{"compound": "ScAl7N8", "space_group": "Cm", "system": "Se on N's site, an ordered alloy, on the 2a site with 4 Al neighbours at a mean 1.94 Å", "method": "r²SCAN", "nearest-neighbour distance dNN of Se (neighbour: Al), charge +1 [Å]": 2.30, "selenium displacement from the lattice site in the +1 charge state [Å]": 0.09, "nearest-neighbour distance dNN of Se (neighbour: Al), charge 0 [Å]": 2.33, "selenium displacement from the lattice site in the 0 charge state [Å]": 0.12}